First-principles data

Formula, Symmetry, System, Method, Remark, Result
"La-Ta co-doped Pbcn HfO₂ (3.12 cat.% La, 3.12 cat.% Ta)", -, "relaxed lattice parameters and positions (zero stress), one Hf₃₀LaTaO₆₄ SQS, no configurational averaging", HSE06 on r2SCAN+rVV10 geometries, not checked against measurements, "ΔE_HOMO relative to the polar Pca2_1 phase, aligned at the anions -0.30 eV; conduction-band-minimum shift from the polar Pca21 phase's value, anion-aligned 0.26 eV"
gas-phase electron-impact dissociative ionization FeI₂(CO)₂ + e⁻ → FeI₂(CO)⁺ (rearranged) + CO + 2e⁻, -, -, r2SCAN-D4//ωB97X-D3(BJ), not checked against measurements; a ground state's spin is unsure, reaction threshold energy from thermochemistry at 0 K 9.71 eV
neutral Ag atom interacting with a neutral Hf atom in vacuum, -, lowest unrestricted SCF solution located, scalar-relativistic r2SCAN, -, ⟨S²⟩ value at R = 0.4 Å 3.76; ⟨S²⟩ value at R = 0.45 Å 8.76; ⟨S²⟩ value at R = 0.5 Å 8.76; ⟨S²⟩ value at R = 0.6 Å 8.75; ⟨S²⟩ value at R = 0.7 Å 8.75; ⟨S²⟩ value at R = 0.8 Å 3.79
gaseous Al(N(CH3)2)2I, -, at 10 Pa with 100 Pa N₂ as the bath gas, unimolecular rate theory on PBE0-D3(BJ), the same calculation in ωB97M-V missed its lab check on main-group rates, "log10 of the total rate of unimolecular breakdown in one step, in s⁻¹, at 100 °C -10.1; log10 of the total rate of unimolecular breakdown in one step, in s⁻¹, at 200 °C -5.1; log10 of the total rate of unimolecular breakdown in one step, in s⁻¹, at 300 °C -1.8; log10 of the total rate of unimolecular breakdown in one step, in s⁻¹, at 400 °C 0.4; temperature where the summed rate of all one-step unimolecular decomposition channels equals 0.01 s⁻¹ 295 °C"
gaseous Ga(NEt2)3, -, name: tris(diethylamido)gallium, binary-encounter-Bethe (BEB) theory on Hartree-Fock orbitals with an ωB97M-V threshold, not checked against measurements, "electron-impact ionization rate constant (Maxwellian EEDF, Te = 2 eV) 1.1e-15 m³/s; electron-impact ionization rate constant (Maxwellian EEDF, Te = 3 eV) 7.8e-15 m³/s; electron-impact ionization rate constant (Maxwellian EEDF, Te = 5 eV) 5e-14 m³/s; electron-impact ionization rate constant (Maxwellian EEDF, Te = 10 eV) 2.7e-13 m³/s"
wurtzite-structure ZnO with 25% of its cation sites occupied by Cd, -, "relaxed lattice parameters and positions (zero stress), one Zn₃₆Cd₁₂O₄₈ SQS, no configurational averaging", r²SCAN, the same calculation in HSE06 missed its lab check, calculated band gap (counting any defect levels) 0.81 eV
bare W(110), -, "reaction Hf(MeCp)2Me(OMe) → C14H19HfO* + H* (by C-H scission; Hf(MeCp)2Me(OMe) = methoxo(methyl)bis(methylcyclopentadienyl)hafnium) at a full inhibitor layer of 3-hexyne (bound by hexyne → C6H9* + ½ H2; 3.4 per nm²), 1.48 nm² cell", optB88-vdW//r2SCAN+rVV10, not checked against measurements, "ETS relative to the separated reactants 1.16 eV; Ea from the adsorbed state 2.08 eV; ΔETS, inhibited minus uninhibited surface, each at its best site 3.40 eV"
neutral Al atom interacting with a neutral Cd atom in vacuum, -, "lowest state found, referenced to the free atoms", scalar-relativistic ωB97M-V, not checked against measurements, interaction energy at a separation of 1.8 Å 4.620 eV; interaction energy at a separation of 2 Å 2.030 eV; interaction energy at a separation of 2.2 Å 0.726 eV; interaction energy at a separation of 2.4 Å 0.102 eV; interaction energy at a separation of 2.6 Å -0.165 eV
HfZrO₄ (hafnium zirconate), "Pc, no. 7", "zirconium–oxygen divacancy, polar orthorhombic phase, Hf and Zr in alternate (001) planes, charge -3, spin 1/2, on the O site with 1 Hf and 2 Zr at a mean 2.11 Å, about C1 symmetry, nucleus: O with 2 Zr at 2.09 to 2.27 Å and 2 Hf at 2.12 to 2.25 Å, 2.09 Å from the atom with the most spin", HSE06, -, ¹⁷O principal hyperfine coupling constant (smallest in magnitude) -13.2 MHz; ¹⁷O principal hyperfine coupling constant (middle by magnitude) -13.3 MHz; principal component of A(¹⁷O) with the largest absolute value -19.4 MHz; A_iso^core(¹⁷O) 1.25 MHz
gas-phase ion-pair formation e⁻ + LaCl2(NMe2) → LaCl2⁺ + NMe2⁻ + e⁻, -, -, PBE0-D3(BJ)//ωB97X-D3(BJ), not checked against measurements, reaction threshold energy from thermochemistry at 0 K 9.14 eV
neutral Na atom interacting with a neutral W atom in vacuum, -, "lowest electronic state obtained, classical binary collision, repulsive part of the potential only, tungsten on sodium at rest, incident energy in the lab frame", scalar-relativistic r2SCAN, not checked against measurements, nuclear stopping cross section at 900 eV 646 eV Å²; nuclear stopping cross section at 2699 eV 1130 eV Å²; nuclear stopping cross section at 8997 eV 1940 eV Å²; nuclear stopping cross section at 26990 eV 2920 eV Å²
"CF3COOH adsorbed on hydroxylated monoclinic HfO2(-111), with 2.3 terminal OH and 2.3 bridging OH per nm²", -, "coverage 0.76 per nm², reacted: split into C2O2F3 (on Hf) and H (on O), 1 O-H bond opened", ωB97M-V//r2SCAN+rVV10, not checked against measurements; other products may be lower, "reaction energy for chemisorption from the gas, with reaction at the surface (negative = exothermic) -2.72 eV"
gas-phase reaction PdCp(allyl) + H2 → PdCpH + propene, -, -, PBE0-D3(BJ), not checked against measurements; oxidative addition wasn't searched, "Δ‡H (one step, 298 K, from separated reactants) 120.3 kJ mol⁻¹; activation entropy at 298 K and 1 bar for a single step, relative to separated reactants -107 J/(mol K)"
amorphous InGaZnO₄ surface with OH at an areal density of 6.9 nm⁻², -, "F atom (bonded to Mo, and to In of the surface; one of 2 alike) of intact adsorbed MoF6, 0.86 nm⁻² coverage", HSE06 ΔSCF on r2SCAN+rVV10 geometries, "its lab check passed, but had no case like this; one small patch, and a learned potential made the glass; the surface is metastable, as it has a lower form; at best metastable, as a reacted form is lower; a bond of the surface opens", BE(F 1s) relative to E_vac of the surface prior to adsorption (single-line experimental calibration) 689.45 eV
layer of NH adsorbates on the mixed Sc–Si termination of ScSi(010) (axis convention c < a < b), -, periodic surface cell of 1.16 square nanometres, optB88-vdW//rev-vdW-DF2, not checked against measurements; the surface itself rearranges; lies above a mixture of thinner and denser layers in rev-vdW-DF2, "mean formation energy per adsorbate at 5.2 per nm², against NH₃(g) and H₂(g) -0.72 eV"
the reaction Si3H8* + I* → SiH3SiH2SiH2* + HI* on Si-terminated ZrSi2(021) (axes c < a < b), -, -, harmonic transition-state theory on r2SCAN+rVV10//rev-vdW-DF2, "the same calculation in rev-vdW-DF2 missed its lab check on barriers; the barrier may be too low, as DFT didn't follow the whole path", "log10 of the reverse rate coefficient in s⁻¹ per surface site at 300 °C, for unit coverages of the reacting species 4.4"
amorphous In-Ga-Zn oxide (In:Ga:Zn = 2:3:1), -, "O atom (bonded to 1 In, 1 Ga and 2 Zn; 3.91 Å from the defect) at an O vacancy holding one H (charge +1; as H on metal; the missing O was bonded to 1 In and 2 Ga; nearest metals Ga at 2.0 Å, In at 2.0 Å, Ga at 2.4 Å, Ga at 3.5 Å and Zn at 3.5 Å)", r²SCAN, "not checked against measurements; a learned potential made the glass; without the cell's charged background, about 0.2 eV higher per unit of positive charge; with the core hole its sign may differ", initial-state O 1s core-level binding energy shift relative to the O average in the defect-free film 0.23 eV; initial-state O 1s core-level binding energy shift relative to the same atom in the defect-free structure 0.03 eV
bilayer of α-In2Se3-type Ga2S3 (fourfold side up) on α-In2Se3-type Ga2S3 (fourfold side down) sliding from AbBcA BaCcB to AbBcA CbAaC stacking, -, "registry given bottom first, anions in caps", optB86b-vdW, not checked against measurements; sensitive to the choice of valence shells; a change to the β form may be easier than sliding, sliding energy barrier 15.72 meV per unit cell; interlayer slip barrier per unit interface area 1.393 meV/Å^2
hydrogen-terminated Si₀.₅Ge₀.₅ (100) in the 2×1 reconstruction with singly capped dimer atoms, -, "recoil ejection of GeH from the surface, kick along the outward normal to the group GeH as a whole, which has 2 Ge-Ge and 1 Ge-Si bonds to the surface and whose Ge lies 1.45 Å below the highest atom, 1.22 nm² cell at 0 K, one trajectory after a recoil of 8.735 eV", r2SCAN molecular dynamics, -, normal kinetic energy of GeH at 10.65 fs 7.92 eV; normal kinetic energy of GeH at 22.46 fs 6.06 eV; normal kinetic energy of GeH at 36.44 fs 4.08 eV; normal kinetic energy of GeH at 52.53 fs 3.15 eV; normal kinetic energy of GeH at 72.01 fs 2.41 eV; normal kinetic energy of GeH at 93.03 fs 1.71 eV
TiSi₂ (titanium disilicide), "Fddd, no. 70", "silver-for-silicon substitution, lattice parameters ordered a < b < c", LAK + defect scattering theory, not checked against measurements, "average residual resistivity per at.% over crystal directions, dilute limit 21.7 μΩ cm per at.%"
amorphous Si3N4 with 4.3 NH2 and 4.3 NH per nm², -, "reaction N-H* + Ru(dmpd)2 → N-Ru(dmpd)* + Hdmpd (Ru(dmpd)2 = bis(2,4-dimethylpentadienyl)ruthenium) at a full inhibitor layer of acetylacetone (enol) (bound by Hacac + NH2* → C5H7O2* + NH3; 3.4 per nm²), 1.16 nm² cell, gas at 10 Pa", transition-state theory on r2SCAN+rVV10, "not checked against measurements; from a constrained structure, not a true saddle; its edge-sharing tetrahedra may be unusually reactive; one patch of a glass that a learned potential made; the slab has a lower form; with estimated vibrations", "log10 of the forward prefactor in s⁻¹ at 250 °C, with the adsorbed state as the initial state 12.9; base-10 logarithm of the unimolecular rate constant from the adsorbed state in s⁻¹ at 250 °C -79.7"
W₁₇O₄₇, "P2/m, no. 10", -, RPBE//rev-vdW-DF2, not checked against measurements; open d shells are described poorly without a U, formation energy from the elements -1.99 eV atom⁻¹
"hydroxylated monoclinic ZrO2(-111), with 4.5 bridging OH per nm²", -, "reaction O-H* + HfCp2Cl2 → O-Hf(C5H5)Cl2* + CpH (HfCp2Cl2 = dichlorobis(cyclopentadienyl)hafnium), 1.33 nm² cell", optB88-vdW//r2SCAN+rVV10, not checked against measurements; other bonds change too; the gaseous product is hardly bound there, "reaction energy before product desorption, relative to the separated reactants -0.94 eV"
gas-phase reaction SiH2Me2 → SiH2Me + Me, -, -, a collision-limit estimate on ωB97M-V//PBE0-D3(BJ), not checked against measurements, "log10(k∞,max/s⁻¹) at 200 °C -23.6; log10(k∞,max/s⁻¹) at 300 °C -16.2; log10(k∞,max/s⁻¹) at 400 °C -11.1"